diamond cubic silicon (space group No. 227), antimony–vacancy pair, charge -2, spin 1/2, about D3d symmetry, nucleus: Si with 4 Si at 2.35 to 2.36 Å, 3.92 Å from the atom with the most spin, mean of 12 alike; r2SCAN on HSE06 geometries (remark: probably depends on the cell's size; sensitive to the k-mesh; rough, as it's sensitive to the k-mesh; the isotropic part lacks core polarization); ²⁹Si Fermi contact term -7.90 MHz; silicon-29 dipolar hyperfine coupling constant (A∥ − A_iso)/2 -0.44 MHz